Calculated properties

The P(Si)-Ti(Si) associate in β-trisilicon tetranitride (charge state -2, C1 symmetry) was studied in HSE06 at r2SCAN's lattice, where its d_min(P–N) at the defect equals 1.660 Å. Within HISS, the F_O defect in a-In-Ga-Zn-O with a cation ratio of In:Ga:Zn = 1:1:2 (relative to half a molecule each of F₂ and O₂, electron chemical potential at the CBM, O site with original nearest neighbours Ga at 1.84, 1.88 Å and Zn at 1.97 Å) (remark: a learned potential made the glass; not checked against measurements; one site in one model; includes a lasting rearrangement of the glass) is found to have a charged-state formation energy (q = +1) of -0.40 eV.